Calculated properties

r²SCAN+rVV10 gives the C(0001) [P63/mmc]/CaUO4(01-12) [R-3m] interface a shortest distance across the interface of 3.13 angstrom and an interfacial dipole of -0.315 eV.

r²SCAN+rVV10 predicts that P63/mmc Nb4AlC3(0001) on Pnna BiNbO4(010) has a shortest distance across the interface of 1.76 angstrom and an interfacial dipole of 2.46 eV.

r²SCAN+rVV10 gives the Ti2AlN(0001) [P63/mmc]/Li3Sb(111) [Fm-3m] interface a shortest distance across the interface of 2.76 angstrom and an interfacial dipole of 2.91 eV.

r²SCAN+rVV10 predicts that the C(111) [Fd-3m]/GeO2(101) [P42/mnm] interface, fit 2 has a shortest distance across the interface of 1.41 angstrom.

r²SCAN+rVV10 gives the Nb(110) [Im-3m]/Ba3As2O8(01-12) [R-3m] interface a shortest distance across the interface of 2.14 angstrom and an interfacial dipole of 2.45 eV.

r²SCAN+rVV10 gives the LaCuO3(01-12) [R-3c]/BaSiO3(001) [P212121] interface a shortest distance across the interface of 1.84 angstrom and an interfacial dipole of 1.74 eV.

r²SCAN+rVV10 predicts that the V(110) [Im-3m]/Sr4P2O(001) [I4/mmm] interface, fit 2 has a shortest distance across the interface of 2.60 angstrom and an interfacial dipole of 3.21 eV.

r²SCAN+rVV10 gives the Co2Si(001) [Pnma]/Rb2PtS2(001) [Immm] interface a shortest distance across the interface of 3.30 angstrom and an interfacial dipole of 2.90 eV.

r²SCAN+rVV10 gives the Sr2NI(10-14) [R-3m]/SiO2(10-10) [P3221] interface a shortest distance across the interface of 1.65 angstrom.

r²SCAN+rVV10 predicts that R-3m SrSn2As2(0001) on Cmc21 Si2N2O(100) has a shortest distance across the interface of 1.99 angstrom.

r²SCAN+rVV10 gives the Ta(110) [Im-3m]/Te(10-10) [P3121] interface a shortest distance across the interface of 2.67 angstrom and an interfacial dipole of 0.278 eV.

r²SCAN+rVV10 gives Pm-3m YPt3(100) on P21/c Ag2SiS3(001) a shortest distance across the interface of 2.43 angstrom.

r²SCAN+rVV10 predicts that the Ta4N5(100) [I4/m]/SiC(100) [F-43m] interface has a shortest distance across the interface of 1.41 angstrom and an interfacial dipole of -2.63 eV.

r²SCAN+rVV10 gives Pm-3m NdHg(100) on Ima2 Ca2Al2O5(110) a shortest distance across the interface of 2.37 angstrom and an interfacial dipole of 2.55 eV.

r²SCAN+rVV10 gives the MnPt(101) [P4/mmm]/GeO2(100) [P42/mnm] interface a shortest distance across the interface of 1.87 angstrom and an interfacial dipole of -2.01 eV.

r²SCAN+rVV10 gives the Co(0001) [P63/mmc]/Ge2As2Te5(0001) [P-3m1] interface a shortest distance across the interface of 2.64 angstrom and an interfacial dipole of 0.957 eV.